Computed values

DFT-PBE gives hexagonal close-packed Ru (remark: doubtful) an average Fermi velocity of 6.573 10⁵ m/s.

DFT-PBE predicts that TiHfY₂O₇ [C2/m] (ordered C2/m structure with 100% unlike-atom pairs) has a hole effective mass (harmonic mean over directions) of 1.562 mₑ, a highest phonon frequency at q = 0 for the cell used in the calculation of 837.2 cm-1 and a total energy with respect to the Cm-ordered phase of 0.241 meV/atom.